Compound & System & Functional & Remark & Result \\
\hline
amorphous InGaZnO_x (In/Ga/Zn molar ratio 1/4/1) & O atom (bonded to 1 In, 2 Ga and 1 Zn; 2.58 Å from the defect) at an O vacancy holding one H (charge +1; as H on metal; the missing O was bonded to 1 In, 2 Ga and 1 Zn; nearest metals Ga at 1.8 Å, Zn at 2.1 Å, Ga at 2.3 Å, In at 2.4 Å and Ga at 3.5 Å) & r²SCAN & such values missed their lab check; a learned potential made the glass & nuclear quadrupole coupling constant C_Q of ¹⁷O -2.74 MHz; EFG asymmetry parameter η 0.61 \\
amorphous Ga-Zn oxide (Ga:Zn = 1:2) & O atom (bonded to 1 Ga and 3 Zn at 1.87 to 2.13 Å) (the lower in coupling of 2 such), defect-free, quenched sample 7 & r²SCAN & such values missed their lab check; a learned potential made the glass & nuclear quadrupole coupling constant C_Q of ¹⁷O -3.15 MHz; EFG asymmetry parameter η 0.73 \\
amorphous Ga$_2$O$_3$ & O atom (bonded to 3 Ga at 1.85 to 1.90 Å), sample 5, generated by quenching, no defect introduced & HSE06 on r²SCAN geometries & such values missed their lab check; a learned potential made the glass & nuclear quadrupole coupling constant C_Q of ¹⁷O 6.28 MHz \\
amorphous In-Ga-Zn oxide (In:Ga:Zn = 3:1:1) & O atom (neighbours Ga at 1.86 Å (which has 4 O), In at 2.03 Å (4 O), Zn at 2.07 Å (4 O); 2.88 Å from the defect) at an O vacancy (charge +2; the missing O was bonded to 4 In; nearest metals In at 2.2 Å, In at 2.5 Å, In at 2.6 Å, In at 2.7 Å and In at 3.1 Å) & HSE06 on r²SCAN geometries & such values missed their lab check; a learned potential made the glass & nuclear quadrupole coupling constant C_Q of ¹⁷O 4.45 MHz; EFG asymmetry parameter η 0.83 \\
amorphous InGaZnO_x (In/Ga/Zn molar ratio 2/3/1) & O atom (bonded to 3 In and 1 Zn; 3.37 Å from the defect) at an O vacancy holding two H (charge 0; as two H on metals; the missing O was bonded to 1 In and 2 Ga; nearest metals In at 1.9 Å, Ga at 2.0 Å, Ga at 2.5 Å, Ga at 3.2 Å and Ga at 3.6 Å) & HSE06 on r²SCAN geometries & such values missed their lab check; a learned potential made the glass; includes a lasting rearrangement of the glass & nuclear quadrupole coupling constant C_Q of ¹⁷O 3.13 MHz \\
amorphous Ga-Zn oxide (Ga:Zn = 2:1) & O atom (bonded to 2 Ga and 1 Zn; 2.71 Å from the defect) at an O vacancy holding one H (charge -1; as H on metal; the missing O was bonded to 3 Ga; nearest metals Ga at 1.5 Å, Ga at 2.0 Å, Zn at 2.7 Å, Ga at 2.8 Å and Zn at 3.4 Å) & LAK on r²SCAN geometries & such values missed their lab check; a learned potential made the glass; metals trap two of the electrons & nuclear quadrupole coupling constant C_Q of ¹⁷O -4.75 MHz \\
amorphous Ga-Zn oxide (Ga:Zn = 1:1) & O atom (bonded to 2 Ga and 1 Zn; 3.68 Å from the defect) at interstitial H (charge -1; as a hydroxyl; nearest metals Ga at 2.5 Å, Zn at 2.6 Å, Zn at 2.8 Å, Zn at 2.8 Å and Ga at 3.1 Å) & LAK on r²SCAN geometries & such values missed their lab check; a learned potential made the glass; metals trap two of the electrons; includes a lasting rearrangement of the glass & nuclear quadrupole coupling constant C_Q of ¹⁷O 4.71 MHz \\
amorphous In-Zn oxide (In:Zn = 5:1) & O atom (bonded to 4 In at 2.15 to 2.24 Å), defect-free, quenched sample 4 & HSE06 on r²SCAN geometries & such values missed their lab check; a learned potential made the glass & nuclear quadrupole coupling constant C_Q of ¹⁷O 1.28 MHz \\
amorphous InGaZnO_x (In/Ga/Zn molar ratio 10/1/1) & O atom (bonded to 4 In; 3.74 Å from the defect) at an O vacancy holding one H (charge +1; as H on metal; the missing O was bonded to 1 In, 1 Ga and 1 Zn; nearest metals Ga at 1.8 Å, Zn at 2.0 Å, In at 2.2 Å, In at 3.3 Å and In at 3.7 Å) & LAK on r²SCAN geometries & such values missed their lab check; a learned potential made the glass; the structure isn't a minimum in HSE06 & nuclear quadrupole coupling constant C_Q of ¹⁷O 2.35 MHz \\
a-InGaO (In:Ga = 1:2) & O atom (bonded to 2 In and 2 Ga; 3.43 Å from the defect) at interstitial H (charge -1; as a hydroxyl; nearest metals Ga at 2.5 Å, Ga at 2.6 Å, In at 2.7 Å, In at 3.2 Å and Ga at 3.2 Å) & r²SCAN & such values missed their lab check; a learned potential made the glass; metals trap two of the electrons, and in HSE06 such forms are almost never as stable as charge +1 & nuclear quadrupole coupling constant C_Q of ¹⁷O -2.57 MHz; EFG asymmetry parameter η 0.50 \\
a-InGaZnO$_4$ cooled at a rate of 3 × 10¹² K/s & O atom (bonded to 2 In and 1 Zn; to 3 In and 1 Zn without the defect; 3.40 Å from the defect) at interstitial H (charge +1; as a hydroxyl; nearest metals In at 2.6 Å, In at 2.6 Å, In at 2.6 Å, Zn at 2.7 Å and Zn at 3.0 Å) & LAK on r²SCAN geometries & such values missed their lab check; a learned potential made the glass; the sign means little, as η is near 1 & nuclear quadrupole coupling constant C_Q of ¹⁷O 2.74 MHz \\
amorphous InGaZnO_x (In/Ga/Zn molar ratio 1/3/2) & O atom (bonded to 1 In and 2 Ga; 3.30 Å from the defect) at an O vacancy (charge 0; the missing O was bonded to 2 In and 1 Ga; nearest metals In at 1.3 Å, In at 1.8 Å, Ga at 2.9 Å, Zn at 3.3 Å and Zn at 3.5 Å) & LAK on r²SCAN geometries & such values missed their lab check; a learned potential made the glass & nuclear quadrupole coupling constant C_Q of ¹⁷O 5.17 MHz \\
amorphous In-Zn oxide (In:Zn = 2:1) & O atom (bonded to 2 In and 2 Zn; to 1 In and 3 Zn without the defect; 3.99 Å from the defect) at interstitial H (charge +1; as a hydroxyl; nearest metals In at 2.6 Å, In at 2.6 Å, In at 2.9 Å, In at 3.4 Å and In at 3.5 Å) & r²SCAN & such values missed their lab check; a learned potential made the glass & nuclear quadrupole coupling constant C_Q of ¹⁷O 1.98 MHz; EFG asymmetry parameter η 0.85 \\
a-GaZnO (Ga:Zn = 1:5) & O atom (bonded to 1 Ga and 2 Zn; 3.39 Å from the defect) at an O vacancy holding one H (charge -1; as H on metal; the missing O was bonded to 2 Ga and 1 Zn; nearest metals Ga at 1.4 Å, Ga at 1.6 Å, Zn at 1.7 Å, Zn at 3.2 Å and Zn at 3.3 Å) & HSE06 on r²SCAN geometries & such values missed their lab check; a learned potential made the glass; it may ionize in a larger cell; metals trap two of the electrons, and in HSE06 such forms are almost never as stable as charge +1 & nuclear quadrupole coupling constant C_Q of ¹⁷O 3.92 MHz \\
a-GaZnO (Ga:Zn = 5:1) & O atom (bonded to 2 Ga and 1 Zn at 1.85 to 1.99 Å), sample 6, generated by quenching, no defect introduced & r²SCAN & such values missed their lab check; a learned potential made the glass & nuclear quadrupole coupling constant C_Q of ¹⁷O 5.00 MHz; EFG asymmetry parameter η 0.80 \\
amorphous InGaZnO_x (In/Ga/Zn molar ratio 1/1/2) & O atom (bonded to 1 Ga and 2 Zn at 1.82 to 1.93 Å), sample 7, generated by quenching, no defect introduced & HSE06 on r²SCAN geometries & such values missed their lab check; a learned potential made the glass & nuclear quadrupole coupling constant C_Q of ¹⁷O 5.35 MHz \\
amorphous InGaZnO_x (In/Ga/Zn molar ratio 5/1/6) & O atom (bonded to 1 In, 1 Ga and 2 Zn; 3.81 Å from the defect) at interstitial H (charge +1; as a hydroxyl; nearest metals In at 2.5 Å, In at 2.6 Å, In at 2.7 Å, Ga at 2.7 Å and Zn at 3.0 Å) & HSE06 on r²SCAN geometries & such values missed their lab check; a learned potential made the glass & nuclear quadrupole coupling constant C_Q of ¹⁷O 2.08 MHz \\
a-InGaO (In:Ga = 2:1) & O atom (bonded to 2 In and 2 Ga; 3.63 Å from the defect) at an O vacancy (charge +2; the missing O was bonded to 3 In; nearest metals In at 1.8 Å, In at 2.1 Å, In at 2.5 Å, In at 3.3 Å and Ga at 3.3 Å) & HSE06 on r²SCAN geometries & such values missed their lab check; a learned potential made the glass; includes a lasting rearrangement of the glass & nuclear quadrupole coupling constant C_Q of ¹⁷O -3.54 MHz \\
amorphous In-Ga-Zn oxide (In:Ga:Zn = 2:1:3) & O atom (bonded to 4 Zn; to 1 In and 3 Zn without the defect; 2.17 Å from the defect) at an O vacancy (charge +2; the missing O was bonded to 1 In and 3 Zn; nearest metals Zn at 1.9 Å, Zn at 2.1 Å, In at 2.5 Å, Zn at 2.6 Å and Zn at 3.1 Å) & r²SCAN & such values missed their lab check; a learned potential made the glass & nuclear quadrupole coupling constant C_Q of ¹⁷O 3.19 MHz; EFG asymmetry parameter η 0.67 \\
amorphous InGaZnO_x (In/Ga/Zn molar ratio 2/1/1) & O atom (bonded to 3 In and 1 Zn at 2.05 to 2.23 Å), sample 8, generated by quenching, no defect introduced & r²SCAN & such values missed their lab check; a learned potential made the glass & nuclear quadrupole coupling constant C_Q of ¹⁷O -2.05 MHz; EFG asymmetry parameter η 0.60 \\
amorphous InGaZnO_x (In/Ga/Zn molar ratio 1/3/6) & O atom (bonded to 2 Ga and 1 Zn; 2.81 Å from the defect) at an O vacancy (charge +2; the missing O was bonded to 2 Ga and 2 Zn; nearest metals Zn at 2.1 Å, Ga at 2.5 Å, Zn at 2.5 Å, Ga at 3.3 Å and Ga at 3.3 Å) & LAK on r²SCAN geometries & such values missed their lab check; a learned potential made the glass; includes a lasting rearrangement of the glass & nuclear quadrupole coupling constant C_Q of ¹⁷O 4.26 MHz \\
amorphous InGaZnO_x (In/Ga/Zn molar ratio 4/1/1) & O atom (bonded to 3 In and 1 Ga; 3.08 Å from the defect) at an O vacancy (charge 0; the missing O was bonded to 3 In; nearest metals In at 1.7 Å, In at 2.1 Å, In at 2.5 Å, In at 3.1 Å and In at 3.1 Å) & r²SCAN & such values missed their lab check; a learned potential made the glass; it may ionize in a larger cell & nuclear quadrupole coupling constant C_Q of ¹⁷O -1.94 MHz; EFG asymmetry parameter η 0.65 \\
a-InGaO (In:Ga = 3:1) & O atom (bonded to 2 In and 2 Ga; 2.95 Å from the defect) at interstitial H (charge -1; as a hydroxyl; nearest metals Ga at 2.3 Å, Ga at 2.4 Å, In at 2.8 Å, In at 3.0 Å and In at 3.1 Å) & LAK on r²SCAN geometries & such values missed their lab check; a learned potential made the glass; it may ionize in a larger cell; metals trap two of the electrons, and in HSE06 such forms are almost never as stable as charge +1; the sign means little, as η is near 1 & nuclear quadrupole coupling constant C_Q of ¹⁷O 2.07 MHz \\
amorphous InGaZnO_x (In/Ga/Zn molar ratio 3/2/1) & O atom (bonded to 2 In and 1 Ga; 2.63 Å from the defect) at an O vacancy with two H 2.1 and 4.1 Å away (charge +2; as one H on metal and a hydroxyl; the missing O was bonded to 1 In and 2 Ga; the metals nearest to the vacant site are Ga at 2.4 Å, In at 2.5 Å, Ga at 2.6 Å, In at 3.2 Å and In at 3.3 Å) & HSE06 on r²SCAN geometries & such values missed their lab check; a learned potential made the glass & nuclear quadrupole coupling constant C_Q of ¹⁷O 5.65 MHz \\
a-InZnO (In:Zn = 1:5) & O atom (bonded to 1 In and 3 Zn; 3.78 Å from the defect) at an O vacancy holding one H (charge +1; as H on metal; the missing O was bonded to 2 In and 2 Zn; nearest metals Zn at 2.0 Å, Zn at 2.0 Å, In at 2.2 Å, In at 2.9 Å and Zn at 3.2 Å) & LAK on r²SCAN geometries & such values missed their lab check; a learned potential made the glass & nuclear quadrupole coupling constant C_Q of ¹⁷O 2.62 MHz \\
a-InZnO (In:Zn = 1:1) & O atom (bonded to 1 In and 3 Zn; 3.34 Å from the defect) at interstitial H (charge -1; as a hydroxyl; nearest metals In at 2.2 Å, Zn at 2.3 Å, Zn at 2.3 Å, Zn at 2.5 Å and Zn at 2.8 Å) & LAK on r²SCAN geometries & such values missed their lab check; a learned potential made the glass; it may ionize in a larger cell; metals trap two of the electrons, and in HSE06 such forms are almost never as stable as charge +1 & nuclear quadrupole coupling constant C_Q of ¹⁷O 2.63 MHz \\
a-InGaO (In:Ga = 1:5) & O atom (bonded to 3 Ga at 1.83 to 2.00 Å), sample 3, generated by quenching, no defect introduced & HSE06 on r²SCAN geometries & such values missed their lab check; a learned potential made the glass & nuclear quadrupole coupling constant C_Q of ¹⁷O 4.38 MHz \\
amorphous In-Zn oxide (In:Zn = 1:3) & O atom (bonded to 4 Zn; to 1 In and 3 Zn without the defect; 3.93 Å from the defect) at an O vacancy holding one H (charge -1; as H on metal; the missing O was bonded to 2 In and 2 Zn; nearest metals Zn at 2.1 Å, In at 2.2 Å, In at 2.3 Å, Zn at 2.8 Å and Zn at 3.0 Å) & r²SCAN & such values missed their lab check; a learned potential made the glass; it may ionize in a larger cell; metals trap two of the electrons, and in HSE06 such forms are almost never as stable as charge +1 & nuclear quadrupole coupling constant C_Q of ¹⁷O -2.47 MHz; EFG asymmetry parameter η 0.68 \\